{"formula": "TaNb3C2N2", "sg": "P-6m2", "xc": "PET-OMat-S (machine-learned potential)", "elastic constant C44 [GPa]": 123.9, "Poisson's ratio (Hill average)": 0.288, "longitudinal speed of sound in a polycrystal [km/s]": 7.215, "transverse speed of sound in a polycrystal [km/s]": 3.940, "elastic Debye temperature [K]": 586.5}
{"formula": "TiSi3C4", "sg": "Cm", "case": "(010) surface, 7.8 Å film", "xc": "DFT-r2SCAN", "ionization potential [eV]": 4.96}
{"formula": "Bi4Se2S", "sg": "R-3m", "case": "neutral antisite Bi on the Se sublattice (Bi_Se), 28-atom cell, from the pure elements", "xc": "vdW-DF2", "remark": "doubtful: it includes the strain energy of another functional's geometry", "defect formation energy [eV]": 1.32}
{"formula": "Fe2Pd5Au", "sg": "Pbam", "case": "neutral Pd monovacancy (V_Pd) (site 1 of 3), 32-atom cell", "xc": "DFT-PBEsol", "density of states within about 0.4 eV of the Fermi level [states/eV per atom]": 1.018, "spin polarisation near the Fermi level [%]": -62.30, "net spin moment of the cell [μB]": 32.8, "largest spin moment on one atom [μB]": 3.333}
{"formula": "Mo3Co2NiSi3(11-20)", "sg": "P3m1", "case": "5.7 Å film", "xc": "DFT-r2SCAN", "work function [eV]": 4.60}
{"formula": "Ta2Se3(010)", "sg": "P2_1/m", "case": "10.1 Å film", "xc": "DFT-PBEsol", "remark": "doubtful: this method may have relaxed the cell to another structure than the given one", "density of states within about 0.2 eV of the Fermi level [states/eV per atom]": 0.328}
{"formula": "BaSrZnP2", "sg": "Cmc2_1", "xc": "PET-MAD-S 1.6 (machine-learned potential)", "remark": "without LO-TO splitting", "top optical phonon [cm⁻¹]": 277}
{"formula": "Co5Pd3", "sg": "R3m", "case": "(11-20) surface, 5.2 Å film", "xc": "r²SCAN+rVV10", "computed band gap [eV]": 0.00}